- monoclinic HfO2 [P2_1/c], oxygen vacancy defect, 4-fold Hf-coordinated O site, mean distance 2.20 Å, total magnetic moment 0 μB for q = 0 and 1 μB for q = -1: HISS (remark: this method missed its lab check) E(0/-) - E_VBM 6.07 eV, E_CBM - E(0/-) 0.51 eV